Calculated properties

formula, symmetry, case, method, remark, result
NbWMo2S8, P3m1, "+2.25% biaxial strain in the (0001) plane, other dimensions held", GFN1-xTB (tight binding), -, total energy per atom referenced to zero strain 10.41 meV atom⁻¹; mean in-plane stress (negative in compression) 4.040 GPa
KNi₂In₉, #191, -, DFT-PBE, -, formation enthalpy -0.1 eV per atom
ordered InTe₀.₅S₀.₅, #46, under 4 GPa pressure, DFT-PBEsol, -, calculated E_gap 0.0 eV
KGdCr₂O₆, #123, -3% (001) biaxial strain, DFT-PBE, -, lattice parameter a 3.750 Å; lattice parameter c 7.677 Å; mass density 6.098 g/cm³; mean distance to the closest neighbouring atom 2.032 Å; shortest Cr nearest-neighbour distance 1.855 Å; longest Cr–X distance (X = first-shell neighbor) 1.983 Å
Ni₇AuIn₄, #187, under 16 GPa pressure, DFT-r2SCAN, -, DOS within ~0.4 eV of EF 0.561 states/eV per atom
LaTaO₄ (lanthanum tantalate), #4, -, DFT-HSE06, -, calculated Eg (direct) 4.118 eV
TaVTe8, P422, +2.4% biaxial strain in the (110) plane, DFT-PBE, -, magnetic moment per atom 0.1 Bohr magnetons per atom
InCN₂, #194, -, optB88-vdW, doubtful: it includes the strain energy of another functional's geometry, formation enthalpy 0.1 eV per atom